According to r2SCAN, a dilute Cu impurity in gamma-Nb₄N₃ (space group I4/mmm, tetragonal) has a heat of solution of Cu of 1.88 eV, a heat of solution of Cu at saturation of 1.88 eV, a change of volume by one atom of Cu of -1.1 Å³ and an excess of the heat at saturation over that from the element of 0.00 eV.

According to r2SCAN, a dilute Cu impurity in orthorhombic niobium hemicarbide (space group Pnma, orthorhombic) has a heat of solution of Cu of 2.60 eV, a heat of solution of Cu at saturation of 2.60 eV, a change of volume by one atom of Cu of -4.0 Å³ and an excess of the heat at saturation over that from the element of 0.00 eV.

According to r2SCAN, a dilute Cu impurity in monoclinic YZr₅N₄ (yttrium zirconium nitride) (space group C2/m, monoclinic) has a heat of solution of Cu of 1.97 eV, a heat of solution of Cu at saturation of 2.37 eV, a change of volume by one atom of Cu of 11.6 Å³ and an excess of the heat at saturation over that from the element of 0.41 eV.

According to r2SCAN, a dilute Cu impurity in orthorhombic Ti₃GaC (titanium gallium carbide) (space group Cmcm, orthorhombic) has a heat of solution of Cu of -0.10 eV, a heat of solution of Cu at saturation of 0.22 eV, a change of volume by one atom of Cu of -2.2 Å³ and an excess of the heat at saturation over that from the element of 0.32 eV.

According to r2SCAN, a dilute Cu solute in Co7Pt (space group Fm-3m) has a heat of solution of Cu of 0.20 eV, a heat of solution of Cu at saturation of 0.25 eV, a change of volume by one atom of Cu of -5.3 Å³ and an excess of the heat at saturation over that from the element of 0.05 eV.

At the r2SCAN level, a dilute Cu impurity in MnP-type iridium monosilicide (space group Pnma, orthorhombic) shows a heat of solution of Cu of 0.00 eV, a heat of solution of Cu at saturation of 0.00 eV, a change of volume by one atom of Cu of -0.9 Å³ and a binding energy of Cu with a vacancy of -0.35 eV.

According to r2SCAN, a dilute Cu solute in Co8Ga (space group I4/mmm) has a heat of solution of Cu of 0.27 eV, a heat of solution of Cu at saturation of 0.27 eV, a change of volume by one atom of Cu of -2.1 Å³ and an excess of the heat at saturation over that from the element of 0.00 eV.

According to r2SCAN, a dilute Cu impurity in AlB2-type titanium diboride has a heat of solution of Cu of 1.92 eV, a heat of solution of Cu at saturation of 1.92 eV, a change of volume by one atom of Cu of 0.4 Å³ and an excess of the heat at saturation over that from the element of 0.00 eV.

According to r2SCAN, a dilute Cu solute in HfTiC (space group C2/m) has a heat of solution of Cu of 2.28 eV, a heat of solution of Cu at saturation of 2.66 eV, a change of volume by one atom of Cu of 9.1 Å³ and an excess of the heat at saturation over that from the element of 0.39 eV.

At the r2SCAN level, a dilute Cu impurity in hexagonal MoRu₃ intermetallic (space group P6₃/mmc, hexagonal) shows a heat of solution of Cu of 0.34 eV, a heat of solution of Cu at saturation of 0.34 eV, a change of volume by one atom of Cu of -1.6 Å³ and an excess of the heat at saturation over that from the element of 0.00 eV.

At the r2SCAN level, a dilute Cu solute in Zr3AlC (space group Cmcm) shows a heat of solution of Cu of -0.05 eV, a heat of solution of Cu at saturation of 0.31 eV, a change of volume by one atom of Cu of -4.4 Å³ and an excess of the heat at saturation over that from the element of 0.36 eV.

At the r2SCAN level, a dilute Cu impurity in cubic RuRh₇ intermetallic (space group Fm-3m, cubic) shows a heat of solution of Cu of -0.33 eV, a heat of solution of Cu at saturation of -0.33 eV, a change of volume by one atom of Cu of -1.4 Å³ and an excess of the heat at saturation over that from the element of 0.00 eV.

At the r2SCAN level, a dilute Cu solute in Ta4C2N (space group R-3m) shows a heat of solution of Cu of 1.49 eV, a heat of solution of Cu at saturation of 1.49 eV, a change of volume by one atom of Cu of -1.5 Å³ and an excess of the heat at saturation over that from the element of 0.00 eV.

At the r2SCAN level, a dilute Cu solute in Zr7In3N2 (space group Cmmm) shows a heat of solution of Cu of 0.15 eV, a heat of solution of Cu at saturation of 0.48 eV, a change of volume by one atom of Cu of -6.0 Å³ and an excess of the heat at saturation over that from the element of 0.33 eV.

At the r2SCAN level, a dilute Cu solute in Hf6N5 (space group C2/m) shows a heat of solution of Cu of 1.96 eV, a heat of solution of Cu at saturation of 2.18 eV, a change of volume by one atom of Cu of 11.9 Å³ and an excess of the heat at saturation over that from the element of 0.21 eV.